hexagonal Pd₆Ge₂As [P6̄2m] was studied in PET-OMat-S (machine-learned potential) (remark: without LO-TO splitting), where its maximum zone-center phonon frequency (no LO-TO splitting) equals 217 cm^-1.